Computed values

| Compound | Space group | Theory | Absorption of a small sphere in water (400 to 700 nm) [μm²/μm³] | Absorption of a small sphere in water (700 to 1350 nm) [μm²/μm³] |
|---|---|---|---|---|
| Mo5CrGa2 | P-4m2 | r2SCAN meta-GGA | 9.2 | 3.3 |